DFT results

CaMnSi2O6 in C2/c / the RPA on the spins' coupling (on r²SCAN+U's orbitals) / FM stabilisation energy in the random-phase approximation (RPA) -10 meV per magnetic atom
CaMn2SnO6 in R3 / the RPA on the spins' coupling (on r²SCAN+U's orbitals) / FM stabilisation energy in the random-phase approximation (RPA) 6 meV per magnetic atom
yttrium chromite in Pnma / the RPA on the spins' coupling (on r²SCAN+U's orbitals) / FM stabilisation energy in the random-phase approximation (RPA) -28 meV per magnetic atom / RPA superexchange coupling across one anion -4.7 meV
LiNiSnO4 in Imma, u: 2.0 / the RPA on the spins' coupling (on r²SCAN+U's orbitals) / FM stabilisation energy in the random-phase approximation (RPA) -6 meV per magnetic atom
K10Co4O9 in P1 / the RPA on the spins' coupling (on r²SCAN+U's orbitals) / FM stabilisation energy in the random-phase approximation (RPA) -45 meV per magnetic atom
NaCu3F7 in C2/c / the RPA on the spins' coupling (on r²SCAN+U's orbitals) / FM stabilisation energy in the random-phase approximation (RPA) -11 meV per magnetic atom
Fe4Ti2O9 in Cc / the RPA on the spins' coupling (on r²SCAN+U's orbitals) / FM stabilisation energy in the random-phase approximation (RPA) -73 meV per magnetic atom
laihunite (Fe3Si2O8) / the RPA on the spins' coupling (on r²SCAN+U's orbitals) / FM stabilisation energy in the random-phase approximation (RPA) -62 meV per magnetic atom
Cr2SiO4 in Fddd / the RPA on the spins' coupling (on r²SCAN+U's orbitals) / FM stabilisation energy in the random-phase approximation (RPA) -176 meV per magnetic atom
Mg3NiO4 in Pm-3m / the RPA on the spins' coupling (on r²SCAN+U's orbitals) / FM stabilisation energy in the random-phase approximation (RPA) -135 meV per magnetic atom / RPA superexchange coupling across one anion -22.5 meV
CuMnCl3 in C2/c / the RPA on the spins' coupling (on r²SCAN+U's orbitals) (remark: too small to rank the orders) / FM stabilisation energy in the random-phase approximation (RPA) 0.0 meV per magnetic atom
RbFeSi2O6 in C2/c / the RPA on the spins' coupling (on r²SCAN+U's orbitals) / FM stabilisation energy in the random-phase approximation (RPA) -18 meV per magnetic atom
thulium orthoferrite in Pnma / the RPA on the spins' coupling (on r²SCAN+U's orbitals) / FM stabilisation energy in the random-phase approximation (RPA) -175 meV per magnetic atom / RPA superexchange coupling across one anion -29.1 meV
FeSb2O4 in P42/mbc / the RPA on the spins' coupling (on r²SCAN+U's orbitals) / FM stabilisation energy in the random-phase approximation (RPA) -17 meV per magnetic atom
quadruple perovskite YMn3Al4O12 / the RPA on the spins' coupling (on r²SCAN+U's orbitals) / FM stabilisation energy in the random-phase approximation (RPA) -12 meV per magnetic atom
MnPtF6 in R-3 / the RPA on the spins' coupling (on r²SCAN+U's orbitals) / FM stabilisation energy in the random-phase approximation (RPA) 1 meV per magnetic atom